DFT results

cubic CsKRbIrH₆ [F4̄3m, cubic] was studied in BEEF-vdW, where its Debye temperature (elastic) equals 203.1 K.

La2InTe [Cmcm] was studied in DFT (PBEsol), where its Debye temperature (elastic) equals 205.3 K.

tetragonal TiIrRhPb [I4̄m2, tetragonal] was studied in DFT (PBEsol), where its Debye temperature (elastic) equals 301.6 K.

monoclinic GaAl₃As₄ [Pm, monoclinic] was studied in PET-OMAD-S (machine-learned potential), where its Debye temperature (elastic) equals 343.7 K.